DFT results

CuSb [P6₃/mmc] was studied in Eliashberg theory (on r2SCAN's linear response, with PBEsol's spin-orbit correction), where its γ (r2SCAN, with SOC correction if any) equals 3.43 mJ/(mol K²), its anisotropic Eliashberg Tc (r2SCAN, with any spin-orbit correction) equals 2.4 K, its λep equals 0.65, its isotropic Eliashberg Tc equals 2.2 K, its superconducting gap variation across the Fermi surface (r2SCAN, SOC-corrected where applicable) equals 48 % and its clean-limit London penetration depth (r2SCAN, with any spin-orbit correction) equals 35 nm.
Within Eliashberg theory (on r2SCAN's linear response, with PBEsol's spin-orbit correction), Sn₂Mg₄Sr [P4₂/mnm] is found to have a γ (r2SCAN, with SOC correction if any) of 10.25 mJ/(mol K²), an anisotropic Eliashberg Tc (r2SCAN, with any spin-orbit correction) of 1.1 K, a λep of 0.51, an isotropic Eliashberg Tc of 1.0 K, a clean-limit London penetration depth (r2SCAN, with any spin-orbit correction) of 86 nm and a coherence length ξ of the defect-free superconductor from r2SCAN, with any correction for spin-orbit interaction of 401 nm.
In₂Mg₅ [Ibam] was studied in r2SCAN with the coupling to phonons, where its γ (r2SCAN, with SOC correction if any) equals 7.71 mJ/(mol K²).
PtScSi [Pnma] was studied in Eliashberg theory (on r2SCAN's linear response, with PBEsol's spin-orbit correction), where its γ (r2SCAN, with SOC correction if any) equals 3.42 mJ/(mol K²), its anisotropic Eliashberg Tc (r2SCAN, with any spin-orbit correction) equals 0.3 K, its λep equals 0.40, its isotropic Eliashberg Tc equals 0.3 K, its clean-limit London penetration depth (r2SCAN, with any spin-orbit correction) equals 66 nm and its coherence length ξ of the defect-free superconductor from r2SCAN, with any correction for spin-orbit interaction equals 1712 nm.
Hf₅Ge₃ [P6₃/mcm] was studied in Eliashberg theory (on r2SCAN's linear response, with PBEsol's spin-orbit correction), where its γ (r2SCAN, with SOC correction if any) equals 8.66 mJ/(mol K²), its anisotropic Eliashberg Tc (r2SCAN, with any spin-orbit correction) equals 0.0 K, its λep equals 0.27, its isotropic Eliashberg Tc equals 0.0 K, its λ × mean-squared phonon energy from r2SCAN (SOC correction included, if any) equals 69 meV² and its Allen-Dynes logarithmic average frequency ωln (r2SCAN, any SOC correction included) equals 13.8 meV.
Sc₂SbS [Pnma] was studied in Eliashberg theory (on r2SCAN's linear response, with PBEsol's spin-orbit correction), where its γ (r2SCAN, with SOC correction if any) equals 3.91 mJ/(mol K²), its anisotropic Eliashberg Tc (r2SCAN, with any spin-orbit correction) equals 0.0 K, its λep equals 0.18, its isotropic Eliashberg Tc (r2SCAN, SOC-corrected where applicable) equals 0.0 K, its λ × mean-squared phonon energy from r2SCAN (SOC correction included, if any) equals 111 meV² and its logarithmic average phonon frequency ω_log equals 22.1 meV.
Within r2SCAN with the coupling to phonons, Y2Cu2Si3 [Cmcm] (spin-orbit: if heavy) is found to have a γ (r2SCAN, with SOC correction if any) of 7.46 mJ/(mol K²).
rock-salt scandium phosphide was studied in r2SCAN with the coupling to phonons, where its γ (r2SCAN, with SOC correction if any) equals 0.53 mJ/(mol K²).
In₄YLi₃ [R3̄m] was studied in r2SCAN with the coupling to phonons, where its γ (r2SCAN, with SOC correction if any) equals 16.82 mJ/(mol K²).
Pd₃Ti₂ [Cmcm] was studied in r2SCAN with the coupling to phonons, where its γ (r2SCAN, with SOC correction if any) equals 10.61 mJ/(mol K²).
Within r2SCAN with the coupling to phonons, Nb₅N₄ [I4/m] is found to have a γ (r2SCAN, with SOC correction if any) of 26.20 mJ/(mol K²).
Within r2SCAN with the coupling to phonons, TiGeSi [Cmcm] is found to have a γ (r2SCAN, with SOC correction if any) of 1.96 mJ/(mol K²).